Computed values

When Ga on Si's site next to Ga on Si's site in zinc-blende SiGe in F-43m (an ordered alloy, charge -1, spin 1/2, about C2v symmetry, nucleus: Ge with 3 Si at 2.39 to 2.40 Å and 1 Ga at 2.45 Å, 3.92 Å from the atom with the most spin, mean of 2 alike) is calculated with PBEsol on HSE06 geometries (remark: the cell is far too small for this state; the isotropic part lacks core polarization), the ⁷³Ge isotropic HF parameter a is -6.02 MHz and the ⁷³Ge axial hyperfine parameter b (defined by A∥ = a + 2b) is -2.45 MHz.
When an O atom (bonded to 2 Ga and 1 Zn; 2.92 Å from the defect) at an O vacancy (charge 0; the missing O was bonded to 3 Ga; nearest metals Ga at 1.6 Å, Ga at 1.7 Å, Ga at 2.4 Å, Zn at 3.0 Å and Zn at 3.4 Å) in amorphous Ga-Zn-O with Ga:Zn = 1:1 is calculated with LAK on r2SCAN geometries (remark: such values missed their lab check; a learned potential made the glass; the sign means little, as η is near 1), the ¹⁷O quadrupolar coupling constant C_Q is -4.89 MHz.
We ran LC-ωPBE-D3(BJ)/SMD//B3LYP-D4 on the aqueous cleavage of the Cd-Se bond of Cd(OH)(H2O)2-SeH (a cluster model of CdSe) by HBr (3 further explicit waters, etchant at 1 mol/L, its parts already together, a path on which the metal first binds the new group) (remark: this method missed its lab check; the metal has fewer neighbors than in many solids, so may react far more easily than its film; the metal may hold too few waters; ωB97M-V's barriers on metals are below measured ones) and found that its Gibbs free energy barrier at 25 °C (largest rise from the reactants or any preceding minimum) is 50.3 kJ/mol and its log₁₀(k_TST/s⁻¹) per bond (25 °C, [preassociated etchant] = 1 M) is 4.0.
When an O atom (bonded to 1 In and 2 Ga at 1.87 to 2.14 Å) in amorphous In-Ga-O with In:Ga = 1:1 (quenched sample no. 6, free of defects) is calculated with r2SCAN with semicore states (remark: such values missed their lab check; a learned potential made the glass), the ¹⁷O quadrupolar coupling constant C_Q is 5.94 MHz.
We ran binary-encounter-Bethe (BEB) theory on G0W0 levels//ωB97X-D3(BJ) on gaseous SiMe2Br2 (name: dibromodimethylsilane) (remark: not checked against measurements) and found that its total electron impact ionisation cross-section at 12 eV is 0.704 Å², its total electron impact ionisation cross-section at 15 eV is 3.08 Å², its total electron impact ionisation cross-section at 20 eV is 7.62 Å², its total electron impact ionisation cross-section at 30 eV is 13.4 Å², its total electron impact ionisation cross-section at 50 eV is 17.5 Å² and its total electron impact ionisation cross-section at 70 eV is 17.9 Å².
When a pair made of P at the Si position and vanadium at the Si position in 4H-silicon carbide (4H polytype, charge +1, spin 1/2, on the quasi-cubic site of Si and the quasi-cubic site of Si, about C1 symmetry, nucleus: Si with 4 C at 1.88 to 1.90 Å, 3.13 Å from the atom with the most spin, mean of 2 alike) is calculated with DD-PBE0 on HSE06 geometries (remark: the isotropic part lacks core polarization), the isotropic hyperfine constant a(²⁹Si) is -20.8 MHz and the ²⁹Si anisotropic hyperfine parameter b (with A∥ = a + 2b) is -1.16 MHz.
We ran PBEsol ΔSCF on r2SCAN+rVV10 geometries on a surface Ti atom (bonded to 5 O, and to Cl of the adsorbate; 0.8 Å below the adsorbate-free surface's top heavy atom; one of 2 alike) beside reacted SiHCl3 (split into Cl2HSi (on O and Ti) and Cl (on Ti)) on clean anatase TiO2(101) (adsorbed at a surface density of 0.86 × 10¹⁴ per cm²) (remark: its lab check passed, but had no case like this; its calibration, in a metal, may not carry over; other products may be lower; less sure for a transition metal in a compound) and found that its binding energy Eb of the titanium 2p3/2 level with respect to the vacuum level of the surface without adsorbates (calibrated to one measured line) is 462.83 eV.
When the reaction Ru(acac)2* → Ru(CH3C(O)CHC(CH2)O)(acac)* + H* on Al/Ru-terminated RuAl(110) (acac: acetylacetonate) is calculated with optB88-vdW//rev-vdW-DF2 (remark: this method puts whole depositions too far uphill), the surface reaction energy ΔE, each adsorbate in its own cell is 0.08 eV.
When the ligand transfer F* + GaCl3 → Cl* + GaFCl2, which hands Cl to a top La atom (originally bonded to 9 F) on (0001) LaF3 (cell area 1.33 nm²) is calculated with transition-state theory on ωB97M-V//r2SCAN+rVV10 (remark: r2SCAN+rVV10 missed its lab check on barriers; a higher saddle may lie on the way; a lower path may exist; the products lie above the transition state), the log10 of the unimolecular rate constant in s⁻¹ at 150 °C, adsorbed state to transition state is -0.8, the log10 of the unimolecular rate constant in s⁻¹ at 250 °C, adsorbed state to transition state is 1.7 and the log10 of the unimolecular rate constant in s⁻¹ at 350 °C, adsorbed state to transition state is 3.4.
When the reaction (O)2SiH(NMe2)* + H2O → (O)2SiH(OH)* + HNMe2 (co-reactant's ligand exchange; following O-H* + SiH(NMe2)3 → O-SiH(NMe2)2* + HNMe2 and then O-H* + O-SiH(NMe2)2* → (O)2SiH(NMe2)* + HNMe2; the grafted Si is bonded to two O of the surface) on amorphous SiO2 with 4.1 OH per nm² (1.45 nm² cell) is calculated with RPBE//r2SCAN+rVV10 (remark: not checked against measurements; one patch of a glass that a learned potential made), the pre-reaction adsorption energy (negative = energetically favorable) is -0.08 eV, the reaction energy from separated reactants to separated products is -0.29 eV, the reaction energy ΔE at the best site sampled, with reactants and products at infinite separation is -0.21 eV, the reaction energy ΔEr before product desorption, referenced to the separated reactants is -0.66 eV and the energy of desorption of the volatile reaction product is 0.37 eV.
We ran PBE0-D3(BJ) on r2SCAN+rVV10 geometries on the reaction Si-OH + HBr → Si-Br + H2O of one molecule with one Si-OH bond in SiO2 (amorphous, Si:OH = 6:1, model formula Si36O75H6) (attack on the Si of one SiO4 unit, at a 1.62 Å bond selected for a low-lying product, leaving O attached to 1 H and 1 Si at an angle of 118°) (remark: the glass is a bond-switching model) and found that its calculated zone-center band gap of the bare supercell before adding the molecule is 8.32 eV, its calculated reactant-state energy gap of the cell at the Gamma point (molecule alongside) is 6.86 eV, its calculated band gap Eg at Γ for the transition structure is 6.85 eV and its calculated zone-centre energy gap of the cell at the product geometry is 7.49 eV.
When SrTiO3 perovskite with 2 Na on Sr sites and 1 oxygen vacancy per 8 f.u. (most stable configuration found, fully relaxed, P1 symmetry, pseudocubic a ≤ b ≤ c, clamped single-domain values at 0 K) is calculated with r2SCAN+rVV10 with PBEsol's Born charges and ε∞ (remark: this method missed its lab check; a very soft mode makes the permittivity uncertain along one axis; the cell is polar, so this may be a frozen ferroelectric's response; its symmetry isn't settled; its force constants are noisier than usual; omits the quantum motion that keeps real SrTiO3 non-polar), the smallest principal component of the static permittivity tensor is 93.3, the intermediate principal static dielectric constant is 184 and the static relative permittivity εr (maximum principal value) is 402.
When a C atom (bonded to H, 2 C and Ru; one of 4 alike) of intact adsorbed tricarbonyl(1,3-cyclohexadiene)ruthenium on ZrO2(-111) (monoclinic, hydroxylated, bridging OH at 4.5 nm⁻²) (adsorbed at a surface density of 0.75 × 10¹⁴ per cm²) is calculated with PBEsol ΔSCF on r2SCAN+rVV10 geometries (remark: its lab check passed, but had no case like this), the binding energy Eb of the carbon 1s level with respect to the vacuum level of the surface without adsorbates (calibrated to one measured line) is 289.80 eV.
We ran PBEsol ΔSCF on HSE06 geometries on an O atom (bonded to 2 Si at 1.59 to 1.70 Å with an angle of 163°; 2.4 Å from the defect's centre; 0.4 Å into the Si0.75Ge0.25 from the interface) at a Ge vacancy (charge -1; spin moment 1 μB; 2.1 Å into the Si0.75Ge0.25 from the interface) in a stack of SiO2/Si0.75Ge0.25(001) strained to Si (remark: atoms' shifts narrowly missed their lab check; one small model of the interface; the alloy is an ordered stand-in; the mean of any spin-split line; includes this model's interface dipole) and found that its O 1s core-electron binding energy shift (ΔCEBE), zeroed at the interior average of the amorphous SiO2 film without the defect is -2.03 eV.
We ran r2SCAN+rVV10 on an O atom (bonded to C and Ti) of intact adsorbed Ti(OMe)4 on hydroxyl-covered monoclinic HfO2(-111) with OH densities of 2.3 nm⁻² (terminal) and 2.3 nm⁻² (bridging) (adsorbed at a surface density of 0.76 × 10¹⁴ per cm²) (remark: a bond of the surface opens) and found that its O-C bond distance is 1.39 angstrom, its O-Ti bond distance is 1.79 angstrom and its height relative to the topmost heavy atom of the surface before adsorption is 2.4 angstrom.
When F adatom on Si-precovered (15.7 per nm²), Si-terminated TaSi2(10-12) (A = 1.53 nm²) is calculated with rev-vdW-DF2 (remark: this method missed its lab check on clean surfaces; the layer has a lower arrangement that the search missed; the layer is metastable), the adsorption energy, with more negative values meaning stronger binding is -5.52 eV.
We ran r²SCAN on a Ga atom (bonded to 4 O; 2.97 Å from the defect) at interstitial H (charge -1; as H on metal; nearest metals Ga at 1.5 Å, Ga at 2.5 Å, Ga at 2.8 Å, Ga at 3.0 Å and Ga at 3.1 Å) in amorphous Ga-Zn-O with Ga:Zn = 2:1 (remark: not checked against measurements; a learned potential made the glass; usually not the lowest form at this charge; without the cell's charged background, about 0.2 eV higher per unit of positive charge; with the core hole its sign may differ) and found that its initial-state Ga 1s core-level shift (CLS) from the mean Ga binding energy in the defect-free film is -0.13 eV and its Ga 1s binding energy shift without final-state effects, relative to the same atom in the absence of the defect is 0.05 eV.
We ran binary-encounter-Bethe (BEB) theory on G0W0 levels//ωB97X-D3(BJ) on gaseous Ga(NH2)(NHtBu)2 (name: amidobis(tert-butylamido)gallium) (remark: not checked against measurements) and found that its total electron impact ionisation cross-section at 70 eV is 34.5 Å², its total electron impact ionisation cross-section at 100 eV is 33.7 Å², its total electron impact ionisation cross-section at 200 eV is 27.0 Å², its total electron impact ionisation cross-section at 500 eV is 16.1 Å² and its total electron impact ionisation cross-section at 1000 eV is 9.87 Å².
When the reaction Si-O + H2S → Si-SH + H-O of one molecule with one Si-O bond in organosilicate glass (SiCOH) with CH2 as a quarter of its bridges (modelled as Si32C16O48H32) (at one 1.63 Å bond picked for a low transition state, with the attacked Si bonded to 3 O and 1 C, and the leaving O to 2 Si at an angle of 138° to the bond) is calculated with r2SCAN+rVV10 (remark: this method missed its lab check on reaction energies; the glass is a bond-switching model), the free energy change of the reaction at 25 °C with every gaseous species at 1 bar is 1.60 eV, the free energy change of the reaction at 400 °C with every gaseous species at 1 bar is 2.21 eV and the free energy change of the reaction at 900 °C with every gaseous species at 1 bar is 2.98 eV.
When an O atom (bonded to 1 In and 3 Zn; 2.96 Å from the defect) at an O vacancy (charge +2; the missing O was bonded to 2 In and 1 Ga; nearest metals In at 2.3 Å, In at 2.3 Å, Ga at 3.2 Å, Ga at 3.3 Å and Ga at 3.3 Å) in amorphous InGaZnO_x (In/Ga/Zn molar ratio 1/1/2) is calculated with r²SCAN (remark: not checked against measurements; a learned potential made the glass; includes a lasting rearrangement of the glass; without the cell's charged background, about 0.2 eV higher per unit of positive charge; with the core hole its sign may differ), the initial-state O 1s core-level shift (CLS) from the mean O binding energy in the defect-free film is 0.25 eV and the O 1s binding energy shift without final-state effects, relative to the same atom in the absence of the defect is 0.05 eV.
When Sr at the Y position (Sr_{Y}) in monoclinic YAl3N4 in Cm (ordered alloy, chemical potentials referenced to the elemental phases) is calculated with rev-vdW-DF2 with HSE06 band edges (remark: not checked against measurements), the formation energy (EF = Eg/2) is 3.60 eV and the ground-state defect charge for EF − EV = Eg/2 is -1 e.
When the complexation reaction [Au(C2O4)(H2O)2]⁺ + C2O4²⁻ → [Au(C2O4)2]⁻ + 2 H2O in water (ligand, in any protonation state: oxalate) is calculated with DLPNO-CCSD(T)/CBS//B3LYP-D4 plus ωB97M-V/SMD solvation with no outer waters (remark: the same calculation in ωB97M-V/SMD missed its lab check; the method's mean absolute error on like measurements is 9.5 log units), the log10 of the complex formation constant at 25 °C is 29.0.
We ran RPBE on r2SCAN geometries on Fe at the Nb position (Fe_{Nb}) in hexagonal niobium nitride in P-6m2 (chemical potentials bounded by the elemental phases or spontaneous vacancy formation, competing compounds not considered) (remark: not checked against measurements) and found that its dissolution energy of Fe from bulk Fe (Nb-rich) is 2.56 eV and its dissolution energy of Fe from bulk Fe (N-rich) is 0.65 eV.
We ran rev-vdW-DF2 on the band of the umbrella of CH3 bonded to N (mixed with the antisymmetric deformation of CH3 bonded to N; 2 modes per cell) at the reacting site after the step SiMe3(NMe2) → SiMe3* + NMe2* on O/W(110) (2×1), 0.5 ML in threefold hollow sites (simulation cell of 1.1 nm²) (remark: such values missed their lab check in r2SCAN+rVV10; the product may have lower forms) and found that its intensity-weighted mean harmonic frequency is 1358 cm⁻¹.